First-principles data

1. Sc2CoAl3 (P63/mmc, hexagonal): r²SCAN formation energy per atom -0.54 eV atom⁻¹
2. NiSi3P4 (I-42m, tetragonal): r²SCAN mean Bader atomic volume of nickel 13.6 Å³, mean Bader atomic volume of silicon 9.3 Å³, mean Bader atomic volume of phosphorus 24.3 Å³
3. AcBrCl2 (Pm, monoclinic): r²SCAN+rVV10 formation energy per atom -2.77 eV atom⁻¹
4. NbIr3In2 (P4/mmm, tetragonal): r²SCAN Nb 4d partial density of states at the Fermi level per eV per Nb atom 1.21, Ir 5d partial density of states at the Fermi level per eV per Ir atom 0.42, In 5s partial density of states at the Fermi level per eV per In atom 0.033, In 5p partial density of states at the Fermi level per eV per In atom 0.13
5. Ti6O2N (P-31m, trigonal): r²SCAN perceptual lightness L* 77, a* (CIELAB colour) 1, b* (CIELAB color) 0.00, C* 1
6. Pu(OH)2Br (P21/m, monoclinic): r²SCAN shifted to the HSE06 gap threshold energy for direct absorption of 1 per micrometer 3.43 eV, calculated optical absorption onset relative to Eg 0.15 eV, threshold energy for direct absorption of 10 per micrometer 5.93 eV, direct contribution to the absorption coefficient at 589 nm 0.00 per μm, η_max of an ideal 0.5 μm thick solar cell (direct transitions only) 1.6 %
7. Sr2ZnGe2Si (P63/mmc, hexagonal): r²SCAN N(EF) 0.082 per eV per atom
8. Na3SmY2S6 (C2/m, monoclinic): r²SCAN (remark: 4f levels left out) hull distance 1 meV per atom, theoretical density 3.55 g/cc
9. Ca2Ag4InSn3 (P-4m2, tetragonal): r²SCAN R(450 nm) 48 %, R(550 nm) 48 %, R(633 nm) 59 %, R(650 nm) 61 %
10. Ce2SbS5Br (P21/c): r²SCAN S 3p orbital occupancy per atom 4.5, S 3p-band center vs. VBM (occupied states) -3.34 eV, Br 4p orbital occupancy per atom 5.4, Br 4p-band center vs. VBM (occupied states) -3.31 eV
11. Ca2YAg (P4mm, tetragonal): r²SCAN abs. cross section per particle volume (small sphere in water, 400–700 nm) 47 μm²/μm³, abs. cross section per particle volume (small sphere in water, 700–1350 nm) 6.4 μm²/μm³
12. AuGa2Te4 (P-42m, tetragonal): r²SCAN+rVV10 G 13.3 GPa, elastic modulus (E) 36.0 GPa, transverse contraction ratio 0.35, theoretical density 6.62 g/cc, modulus of hydrostatic compression 40.0 GPa, universal anisotropy index A^U 0.91
13. Sr2ZnInO5 (Cmc21, orthorhombic): r²SCAN magnetization 0.095 T
14. Sm3Pt7Sb4 (C2/m, monoclinic): r²SCAN mean imaginary part of the interband dielectric function from 800 to 2500 nm 26
15. Cs2Li2PuTe4 (C2/m): r²SCAN+rVV10 a-axis hole effective mass 0.99 m_e, hole mass along the b-axis 3.3 m_e, hole effective mass perpendicular to the ab plane 6.2 m_e
16. NH4MnF3 (Pnma, orthorhombic): r²SCAN+U formation energy per atom -1.63 eV atom⁻¹
17. Ba5Au4Zn (P4/mmm): r²SCAN Ba 5p orbital occupancy per atom 6.0, Ba 5p-band center vs. EF (occupied states) -14.29 eV, Au 5d orbital occupancy per atom 9.9, Au 5d-band center vs. EF (occupied states) -4.55 eV, Zn 3d orbital occupancy per atom 10, Zn 3d-band center vs. EF (occupied states) -7.23 eV
18. HoAsSe (Pnma, orthorhombic): r²SCAN As–As nearest-neighbor distance 2.56 angstrom, nearest-neighbour bond length d(Ho–Se) 2.87 angstrom
19. TcAl6 (Cmcm, orthorhombic): r²SCAN mean Bader atomic volume of technetium 38.8 Å³, mean Bader atomic volume of aluminum 12.1 Å³
20. Pd3Ga2S2 (R-3m, rhombohedral): r²SCAN avg. Bader charge (Pd) -0.07 e, avg. Bader charge (Ga) 0.66 e, avg. Bader charge (S) -0.55 e
21. HfCo3Si2 (P6/mmm, hexagonal): r²SCAN mean Bader atomic volume of hafnium 13.3 Å³, mean Bader atomic volume of cobalt 12.8 Å³, mean Bader atomic volume of silicon 11.4 Å³
22. CaScRh (P4/nmm, tetragonal): r²SCAN unscreened Drude ħω_p 2.63 eV, smallest principal value of unscreened ħω_p 2.47 eV, position of the lowest plasmon resonance 10.25 eV, localised surface plasmon Q factor (−ε1/ε2) for 633 nm light 0.39, solar absorptivity of the opaque material 45 %, VLT (10 nm film) 42 %
23. Hf2ZrZn (P4mm, tetragonal): r²SCAN spectral position of the reflectivity minimum 450 nm, minimum reflectance of the dip 43 %
24. Na(H2S)(SeH) (C2/m, monoclinic): r²SCAN+rVV10 hole effective mass at 17° from the a* axis 4.3 m_e, hole mass along the b-axis 5.0 m_e, effective mass of holes at 17° to the c-axis 47 m_e
25. YPd6Au6 (Immm, orthorhombic): r²SCAN R(450 nm) 50 %, R(550 nm) 57 %, R(633 nm) 60 %, R(650 nm) 60 %
26. C5H6MnN8 (Fdd2, orthorhombic): r²SCAN+rVV10 shifted to the HSE06 gap calculated optical absorption onset relative to Eg 0.03 eV, threshold energy for direct absorption of 10 per micrometer 4.08 eV, direct contribution to the absorption coefficient at 589 nm 0.00 per μm, η_max of an ideal 0.5 μm thick solar cell (direct transitions only) 12.7 %
27. La2Pd3CuP4 (P-4m2, tetragonal): r²SCAN R(450 nm) 44 %, R(550 nm) 43 %, R(633 nm) 38 %, R(650 nm) 37 %
28. K2TbErSe4 (P2/m, monoclinic): r²SCAN+rVV10 nearest-neighbour bond length d(Er–Se) 2.85 angstrom, nearest-neighbour bond length d(Tb–Se) 2.88 angstrom, nearest-neighbour bond length d(K–Se) 3.25 angstrom
29. KAgBr4 (C2/c, monoclinic): r²SCAN + spin-orbit coupling SOC-induced valence-band spin splitting 0.00 meV, valence-band spin-splitting coefficient α 0.00 eV Å, spin-orbit-induced spin splitting in the conduction band 0.00 meV, conduction-band spin-splitting coefficient α 0.00 eV Å
30. Y3Ni7Si2 (R-3m, rhombohedral): r²SCAN abs. cross section per particle volume (small sphere in water, 400–700 nm) 19 μm²/μm³, abs. cross section per particle volume (small sphere in water, 700–1350 nm) 5.0 μm²/μm³
31. K3Bi3NpS8 (R-3m): r²SCAN+rVV10 shifted to the HSE06 gap zero-frequency electronic refractive index 2.48, high-frequency dielectric constant 6.15, optical constant n at 589 nm 2.64, long-wavelength refractive-index anisotropy 0.255, 589 nm birefringence 0.326, threshold energy for direct absorption of 1 per micrometer 3.21 eV
32. RbAg2Br6 (C2/m, monoclinic): r²SCAN+rVV10 VLT (10 nm film) 77 %, width of the photon-energy range with hyperbolic dispersion 1.02 eV, mean imaginary part of the interband dielectric function from 800 to 2500 nm 1.4